DFT results

r2SCAN gives InTlSr in P6_3mc, #186 an average volume per atom of 31 Å^3/atom.
r2SCAN+rVV10 gives Zn4SbTe2Br in I-4, #82 an average volume per atom of 28 Å^3/atom.
PBEsol gives InPd5Ge in P4/mmm, #123 a phonon-limited electrical resistivity at 300 K in the lowest-resistivity direction of 6.95 uOhm cm, an electrical resistivity anisotropy ratio (max/min) of 1.19, a phonon-limited electrical resistivity at 77 K from the Ziman formula of 1.43 uOhm cm, a phonon-limited TCR at 300 K of 0.35 % per K, a Drude transport lifetime τtr at T = 300 K of 23.9 fs and a plasma frequency (PBEsol) of 5.14 eV.
r2SCAN gives Nb3CAs in Cmcm, #63 a formation energy from the elements of -0.7 eV/atom.
r2SCAN with spin-orbit coupling gives ordered W0.5Mo0.5Se2 in P-6m2, #187 a r²SCAN spin-splitting energy ΔE at the VBM of 350 meV, a r²SCAN spin-splitting energy ΔE at the CBM of 20 meV and a ΔE_valley (VBM, r2SCAN) of 350 meV.
PBE gives SnPtLi2 in F-43m, #216 (wavelength: 633, thickness: 10) a ⟨σ_abs⟩/V over the 700–1350 nm band for a small sphere in H₂O of 2.2 μm² per μm³ and an imaginary part of the interband dielectric function averaged over 800–2500 nm of 16.8.
r2SCAN gives tetragonal MoBaO4 a net spin moment of 0.0 Bohr magnetons per atom.
r2SCAN+U gives double perovskite WMgBa2O6 a density of 7.19 g cm⁻³ and a decomposition energy (negative if stable) of -54 meV atom⁻¹.
r2SCAN, for the best-conducting or the mean polarisation predicts that ZrYN2 in I4_1/amd, #141 has an energy of the first plasmon for the polarisation of highest conductivity or averaged over polarisations of 2.33 eV.
r2SCAN+rVV10 predicts that Bi6NdK in Fm-3m, #225 (remark: 4f moments left out) has a net spin moment of 0.0 Bohr magnetons per atom.
r2SCAN, of the electrons alone predicts that LuLiO2 in I4_1/amd, #141 has a real part of the refractive index of 1.910 and a refractive index anisotropy (Δn) of 0.015.
HSE06 gives SrAs in P-62m, #189 a computed VBM–CBM gap of 0.7 eV.
scattering in proportion to the density of states in r2SCAN with spin-orbit coupling gives TaRbCl6 in F-43m, #216 (temperature: 600, doping: 21) a Seebeck coefficient at 600 K and an electron concentration of 10²¹ cm⁻³ with a scattering rate proportional to the density of states of -152 μV K⁻¹ and a p-type Seebeck coefficient S (p = 10²¹ cm⁻³, T = 600 K, τ⁻¹ ∝ DOS) of 179 μV K⁻¹.
LDA predicts that Re3VZr2 in R-3m, #166 has an average volume per atom of 16 Å^3/atom.
anisotropic Eliashberg theory in PBEsol gives RhLaSi in P2_13, #198 an anisotropic Eliashberg Tc of 0.0 K. Experimentally, it has a superconducting temperature of 4.35 K (cubic).
r2SCAN+rVV10 with independent particles and HSE06's gap, where absorption reaches 1 per μm gives rutile (TiO2) (gap: HSE06, wavelength: 589, thickness: 500) an absorption onset (α = 1 μm⁻¹) of 3.90 eV.